1. NbN in Fm-3m, in tension along [221], other stresses relaxed: DFT (r2SCAN) (remark: in r2SCAN the structure is unstable, or nearly so, even before it's strained) volume strain ε$_V$ in tension at ε = 8.8% 1.6 %, volume strain ε$_V$ in tension at ε = 10% 1.3 %
2. titanium nitride (TiN) in Fm$\bar{3}$m, #225, ordered alloy with tungsten at a site fraction x = 1/8 on the titanium sublattice, neutral Ti7WN8 cell of symmetry Fm-3m, in tension along [100], other stresses relaxed: DFT (r2SCAN) volume strain ε$_V$ in tension at ε = 13.6% 9.2 %, volume strain ε$_V$ in tension at ε = 15% 10.1 %, volume strain ε$_V$ in tension at ε = 17.5% 11.8 %
3. tungsten (W) in Im$\bar{3}$m, #229, ordered alloy with rhenium at a site fraction x = 1/16 on the tungsten sublattice, W$_{15}$Re cell in Pm-3m, no net charge, uniaxial-stress tension in [100], other stress components zero: DFT (r2SCAN) volume strain ε$_V$ in tension at ε = 1% 0.4 %, volume strain ε$_V$ in tension at ε = 2.5% 1.1 %, volume strain ε$_V$ in tension at ε = 5% 2.2 %, volume strain ε$_V$ in tension at ε = 7.5% 3.2 %, volume strain ε$_V$ in tension at ε = 10% 4.0 %, volume strain ε$_V$ in tension at ε = 12.5% 4.5 %